Computed values

Within r2SCAN+rVV10 with HSE06 band edges, cubic HfO2(110) on orthorhombic ThS2(011) is found to have a valence band lineup (film measured from the substrate) of -2.49 eV and a conduction band lineup (film measured from the substrate) of 1.30 eV.
R-3m KTbS2(0001) on Cmcm Ta3N5(001) was studied in r2SCAN+rVV10 with HSE06 band edges (remark: 4f levels left out), where its valence band lineup (film measured from the substrate) equals 0.360 eV and its conduction band lineup (film measured from the substrate) equals 1.26 eV.
Within r2SCAN+rVV10 with HSE06 band edges, orthorhombic ZnGeN2(010) on orthorhombic P(010) is found to have a valence band lineup (film measured from the substrate) of -2.34 eV and a conduction band lineup (film measured from the substrate) of 0.532 eV.
chalcopyrite AgGaTe2(101) on scheelite-type ZrGeO4(112) was studied in r2SCAN+rVV10 with HSE06 band edges, where its valence band lineup (film measured from the substrate) equals 3.23 eV and its conduction band lineup (film measured from the substrate) equals -1.54 eV.
cubic ScNiBi(110) on tetragonal CuGaSe2(110) was studied in r2SCAN+rVV10 with HSE06 band edges, where its valence band lineup (film measured from the substrate) equals 0.731 eV and its conduction band lineup (film measured from the substrate) equals -0.428 eV.
hexagonal BeO(10-10) on tetragonal GeO2(101) was studied in r2SCAN+rVV10 with HSE06 band edges, where its valence band lineup (film measured from the substrate) equals -0.370 eV and its conduction band lineup (film measured from the substrate) equals 5.48 eV.
Within r2SCAN+rVV10 with HSE06 band edges, tetragonal AlInAs2(112) [zincblende (110)] on monoclinic Al2Ge2O7(110) is found to have a valence band lineup (film measured from the substrate) of 3.42 eV and a conduction band lineup (film measured from the substrate) of -0.836 eV.
orthorhombic AlInN2(010) [wurtzite (10-10)] on tetragonal Tb2O2Te(101) was studied in r2SCAN+rVV10 with HSE06 band edges (remark: 4f levels left out), where its valence band lineup (film measured from the substrate) equals -1.64 eV and its conduction band lineup (film measured from the substrate) equals -0.888 eV.
rhombohedral Bi2Se3(0001) on cubic ZnSe(111)A was studied in r2SCAN+rVV10 with HSE06 band edges, where its valence band lineup (film measured from the substrate) equals -0.707 eV and its conduction band lineup (film measured from the substrate) equals -2.83 eV.
Within r2SCAN+rVV10 with HSE06 band edges, cubic CdTe(100) on tetragonal BaTiO3(100), fit 2 is found to have a valence band lineup (film measured from the substrate) of 1.29 eV and a conduction band lineup (film measured from the substrate) of -0.698 eV.
Within r2SCAN+rVV10 with HSE06 band edges, hexagonal BN(0001) on triclinic HfZrO4(101) [baddeleyite (-101)] is found to have a valence band lineup (film measured from the substrate) of 1.10 eV and a conduction band lineup (film measured from the substrate) of 1.25 eV.
orthorhombic CsS(011) on orthorhombic CaBr2(110) was studied in r2SCAN+rVV10 with HSE06 band edges, where its valence band lineup (film measured from the substrate) equals 4.40 eV and its conduction band lineup (film measured from the substrate) equals 1.22 eV.
tetragonal AgGaS2(101) on cubic SrTiO3(110) was studied in r2SCAN+rVV10 with HSE06 band edges, where its valence band lineup (film measured from the substrate) equals 1.46 eV and its conduction band lineup (film measured from the substrate) equals 0.393 eV.
scheelite-type SrZnF4(001) on cubic MgS(100) was studied in r2SCAN+rVV10 with HSE06 band edges, where its valence band lineup (film measured from the substrate) equals -2.90 eV and its conduction band lineup (film measured from the substrate) equals 0.921 eV.
Within r2SCAN+rVV10 with HSE06 band edges, Fm-3m Na2Te(110) on Pbcn CaNb2O6(010) is found to have a valence band lineup (film measured from the substrate) of 2.41 eV and a conduction band lineup (film measured from the substrate) of -0.157 eV.
Within r2SCAN+rVV10 with HSE06 band edges, P43212 SiO2(101) on Fd-3m Si(100) is found to have a valence band lineup (film measured from the substrate) of -4.43 eV and a conduction band lineup (film measured from the substrate) of 2.05 eV. In the lab, the interface of SiO2 with Si shows a valence band offset of 4.4 eV (Si's edge is the higher, amorphous SiO2 film on Si) and a conduction band offset of 3.1 eV (SiO2's edge is the higher, amorphous oxide, internal photoemission).
Within r2SCAN+rVV10 with HSE06 band edges, orthorhombic Si2CN4(100) on cubic CaO(100) is found to have a valence band lineup (film measured from the substrate) of 0.968 eV and a conduction band lineup (film measured from the substrate) of 1.42 eV.
Within r2SCAN+rVV10 with HSE06 band edges, monoclinic TiS3(001) on orthorhombic InI(010) is found to have a valence band lineup (film measured from the substrate) of -0.909 eV and a conduction band lineup (film measured from the substrate) of -1.24 eV.
trigonal La2O2Se(01-11) on ilmenite-type CaSnO3(01-12) was studied in r2SCAN+rVV10 with HSE06 band edges, where its valence band lineup (film measured from the substrate) equals 1.91 eV and its conduction band lineup (film measured from the substrate) equals 0.367 eV.
Within r2SCAN+rVV10 with HSE06 band edges, Fm-3m BaSe(100) on Fm-3m SrS(100) is found to have a valence band lineup (film measured from the substrate) of 0.338 eV and a conduction band lineup (film measured from the substrate) of -0.411 eV.
Within r2SCAN+rVV10 with HSE06 band edges, tetragonal Ag2BaGeS4(100) on hexagonal PbI2(0001) [4H polytype] is found to have a valence band lineup (film measured from the substrate) of 1.17 eV and a conduction band lineup (film measured from the substrate) of 0.595 eV.
Within r2SCAN+rVV10 with HSE06 band edges, SiO2(100) [I-42d] on tetragonal Li2CN2(101) is found to have a valence band lineup (film measured from the substrate) of -2.30 eV and a conduction band lineup (film measured from the substrate) of 0.604 eV.
orthorhombic BaH2(011) on hexagonal WSe2(0001), fit 2 was studied in r2SCAN+rVV10 with HSE06 band edges, where its valence band lineup (film measured from the substrate) equals -0.480 eV and its conduction band lineup (film measured from the substrate) equals 1.99 eV.
Within r2SCAN+rVV10 with HSE06 band edges, cubic SrS(100) on zinc-blende ZnTe(100) is found to have a valence band lineup (film measured from the substrate) of -1.71 eV and a conduction band lineup (film measured from the substrate) of -0.324 eV.